With PBEsol, we obtain for the band of the O-H stretch of weakly hydrogen-bonded OH bonded to Si (the higher in wavenumber of 2 such; one mode per cell) at the reacting site after the step O-SiMe3* + BCl3 → O-BCl2* + SiMe3Cl (earlier: SiMe3(NMe2) binds at O-H and loses NMe2 as HNMe2) on α-cristobalite SiO2(101) slab bearing 4.9 single silanols (≡Si-OH) per square nanometer of surface (lateral cell size 1.6 nm²) (remark: the product may have lower forms) an average bond length for the stretching mode of 0.975 Å.